Within HSE06, the Au$_\text{Si}$ defect in 3C-SiC (3C polytype, charge 0, spin 3/2, about Td symmetry, nucleus: Au with 4 C at 2.12 to 2.13 Å, part of the defect and with the most spin) is found to have a net spin on the atom (in its Voronoi cell) of 0.589 electrons, a net s spin on the atom (in its PAW sphere) of -0.021 electrons, a net p spin on the atom (in its PAW sphere) of 0.250 electrons and a net d spin on the atom (in its PAW sphere) of 0.316 electrons. Within PBEsol on HSE06 geometries, La on Hf's site in HfO2 (space group Pca21) (charge +1, spin 1, about C1 symmetry, nucleus: Hf with 7 O at 2.02 to 2.30 Å, 5.13 Å from the atom with the most spin, mean of 2 alike) (remark: a lower, rearranged state exists; the defect's images may have set the spin's place; the electron may be partly the host's own) is found to have a net spin on the atom (in its Voronoi cell) of -0.007 electrons.